DFT results

At the HSE12s level, a (100) film of CaVO3 (about 8 Å thick, with Se for the outermost O) shows a largest atomic spin magnetic moment of 1.552 Bohr magnetons.

According to HSE06, the (11-20) facet of SrMnTeO6 (P312) (film 10.2 angstroms in thickness) has a largest atomic spin magnetic moment of 2.729 Bohr magnetons.

At the TPSS level, MgFeAlO4 (Imma) shows a largest atomic spin magnetic moment of 3.953 Bohr magnetons.

According to r2SCAN, a neutral F vacancy (site 3 of 3) in KFeAgF6 (C2) (27-atom cell) has a largest atomic spin magnetic moment of 4.104 Bohr magnetons.